Calculated properties

Crystal; Symmetry; Method; Result
TiWIr6; P-6m2; r2SCAN; "DOS at the Fermi level (SOC included) 0.37 per eV per atom; atomization energy per atom with SOC 6.92 eV atom⁻¹"
AlAuSc4C2; #187; r2SCAN; DOS at the Fermi level (SOC included) 0.40 per eV per atom
PtRh; #123; r2SCAN; "DOS at the Fermi level (SOC included) 1.54 per eV per atom; atomization energy per atom with SOC 5.23 eV atom⁻¹"
Bi2Sn2Au3; #12; r²SCAN+rVV10; DOS at the Fermi level (SOC included) 0.35 per eV per atom